[ωB97X-D3(BJ)] gaseous FeF3, name: iron trifluoride: distance from the iron centre to a ligand fluorine atom = 1.754 angstrom, bond angle ∠(F–Fe–F) = 120 °
[ωB97X-D3(BJ)] gaseous FeF2(CO), name: carbonyldifluoroiron: distance from the iron centre to a ligand fluorine atom = 1.786 angstrom, Fe–C separation = 2.219 angstrom, min ∠C-Fe-F = 99 °, maximum C–Fe–F valence angle = 100 °, bond angle ∠(F–Fe–F) = 161 °